formula	case	functional	shortest bond length Cu-Cu [Å]	longest bond length Cu-Cu [Å]	bond length Cu-B (to the adsorbate) [Å]
bare Cu(111) slab	surface Cu atom (bonded to 9 Cu, and to B of the adsorbate; level with the adsorbate-free surface's top heavy atom; one of 2 alike) beside intact adsorbed BCl2, adsorbed at an areal density of 1.14/nm²	r²SCAN+rVV10	2.49	2.54	2.10